r²SCAN run on α-aluminium oxide (space group R-3c), Fe at an interstitial site, charge state +3, 1 unpaired electron finished: separation between the iron atom and each of its 4 nearest oxygen atoms = 1.89 angstrom, Fe–O stretching force constant for the 4 nearest O neighbors = 11.5 eV/Å², Fe–O distance (5th to 6th nearest O atoms) = 1.90 angstrom, radial spring constant between iron and the 5th to 6th closest oxygen atoms = 11.6 eV/Å², separation between the iron atom and each of its 2 nearest aluminum atoms = 2.26 angstrom, Fe–Al stretching force constant for the 2 nearest Al neighbors = 10.1 eV/Å²